Calculated properties

With PBEsol, we obtain for hcp cadmium (No. 194) a lowest optical phonon at the zone centre (negative if imaginary) of 38.44 cm⁻¹.

With PET-OMAD-S (machine-learned potential), we obtain for W$_{2}$MoS$_{9}$ (No. 65) a lowest optical phonon at the zone centre (negative if imaginary) of -126.4 cm⁻¹.

Calculations on NaCl-type hafnium carbide (biaxially strained by -3% in the (001) plane) with RPBE yield a lowest optical phonon at the zone centre (negative if imaginary) of 366.4 cm⁻¹.

Calculations on TiW (No. 65) ([010]–[100] shear strain: +2.4%) with PBE yield a lowest optical phonon at the zone centre (negative if imaginary) of 145.1 cm⁻¹.

Calculations on LaIr3Ge2 (P6/mmm) with PBE yield a lowest optical phonon at the zone centre (negative if imaginary) of 39.24 cm⁻¹.

Calculations on GeCO$_{4}$ (No. 5) with SevenNet-0 (machine-learned potential) yield a lowest optical phonon at the zone centre (negative if imaginary) of 47.25 cm⁻¹.

Calculations on WSiC$_{2}$ (No. 156) (biaxially strained by +2.25% in the (0001) plane) with PBEsol yield a lowest optical phonon at the zone centre (negative if imaginary) of 151.5 cm⁻¹.

With PBE+D3(BJ), we obtain for AgH$_{4}$InO$_{4}$ (No. 10) a lowest optical phonon at the zone centre (negative if imaginary) of -195.6 cm⁻¹.

Calculations on GeHfO$_{4}$ (No. 216) with LDA yield a lowest optical phonon at the zone centre (negative if imaginary) of 21.47 cm⁻¹, a mean electronic relative permittivity of 2.320, a long-wavelength refractive index (mean over directions) of 1.523 and a birefringence (extraordinary less ordinary index) of 0.000.

With PET-OMat-S (machine-learned potential), we obtain for Al5As2Sb3 (R3m) a lowest optical phonon at the zone centre (negative if imaginary) of 39.25 cm⁻¹.

With PBEsol, we obtain for In$_{2}$Ga$_{3}$AlP$_{6}$ (No. 156) a lowest optical phonon at the zone centre (negative if imaginary) of 40.50 cm⁻¹.

Calculations on VGa2 (P6422) with MACE-MPA-0 (machine-learned potential) yield a lowest optical phonon at the zone centre (negative if imaginary) of 60.62 cm⁻¹.

Calculations on Li2TaNbO6 (R-3) with LDA yield a lowest optical phonon at the zone centre (negative if imaginary) of -41.86 cm⁻¹.

Calculations on Al$_{2}$PAs (No. 160) (biaxially strained by +1.2% in the (0001) plane) with PET-MAD-S 1.6 (machine-learned potential) yield a lowest optical phonon at the zone centre (negative if imaginary) of 90.43 cm⁻¹.

With MACE-MPA-0 (machine-learned potential), we obtain for Mg$_{4}$ZrSnO$_{8}$ (No. 216) a lowest optical phonon at the zone centre (negative if imaginary) of 134.3 cm⁻¹.

With MACE-MPA-0 (machine-learned potential), we obtain for CdAgZn$_{2}$ (No. 225) a lowest optical phonon at the zone centre (negative if imaginary) of 80.89 cm⁻¹.

Calculations on CdZrNSb (P3m1) with PBE yield a lowest optical phonon at the zone centre (negative if imaginary) of 59.67 cm⁻¹.

With PET-MAD-S 1.6+D3(BJ) (machine-learned potential), we obtain for Ga$_{2}$TeSe (No. 187) (P = 1 GPa) a lowest optical phonon at the zone centre (negative if imaginary) of 22.98 cm⁻¹.

Calculations on VTaO4 (P-4m2) with PET-OMat-S (machine-learned potential) yield a lowest optical phonon at the zone centre (negative if imaginary) of -51.44 cm⁻¹.

With SevenNet-0 (machine-learned potential), we obtain for Zr$_{4}$TiC$_{2}$N$_{3}$ (No. 139) a lowest optical phonon at the zone centre (negative if imaginary) of 93.94 cm⁻¹.

Calculations on MnFe2Pt2Ni7 (Pmmm) with MACE-MPA-0 (machine-learned potential) yield a lowest optical phonon at the zone centre (negative if imaginary) of 81.42 cm⁻¹.

Calculations on delta-titanium nitride (biaxially strained by -4.5% in the (001) plane, cell otherwise fixed) with PET-OMAD-S (machine-learned potential) yield a lowest optical phonon at the zone centre (negative if imaginary) of 521.1 cm⁻¹.

Calculations on RbLaSn$_{2}$O$_{6}$ (No. 123) with PBEsol yield a lowest optical phonon at the zone centre (negative if imaginary) of 17.04 cm⁻¹, a mean electronic relative permittivity of 4.793 and a long-wavelength refractive index (mean over directions) of 2.189.

With PBEsol, we obtain for MgZnO2 (P3m1) (+3% biaxial strain in the (11-20) plane) a lowest optical phonon at the zone centre (negative if imaginary) of 121.1 cm⁻¹ and a mean electronic relative permittivity of 3.870.